A neutral Si vacancy (V$_{\mathrm{Si}}$) (site 3 of 8) in Si$_{2}$CGe (space group Cm, #8) (supercell size: 48 atoms, reference: pure elements) was studied in HSE06 (remark: doubtful: it includes the strain energy of another functional's geometry), where its E$_{f}$ equals -1.39 eV.
A neutral Mn-on-Ag antisite in AgMnBr3 (space group C2/m) (30-atom cell, from the pure elements) was studied in MS0 (remark: doubtful: it includes the strain energy of another functional's geometry), where its E$_{f}$ equals 0.45 eV.